| crystal | symmetry | method | remark | net magnetic moment μ [μ_B/atom] |
|---|---|---|---|---|
| TlCl | Pm-3m | HSE06+D3 | - | 0.00 |
| HfNiAl | P-62m | r²SCAN | - | 0.00 |
| TaVW | I4mm | r²SCAN | - | 0.00 |
| CsORb | Pmmn | r2SCAN+rVV10 | - | 0.00 |
| MgNd<sub>3</sub> | Fm-3m | PBE | 4f moments left out | 0.00 |
| Li<sub>6</sub>N<sub>3</sub>Ni | Cmcm | r²SCAN | - | 0.00 |
| AuCsNTeU | P4/nmm | r²SCAN | the magnetic order is undecided | 0.32 |
| CsRhS<sub>6</sub>Sn<sub>2</sub> | C2/m | PBE | - | 0.00 |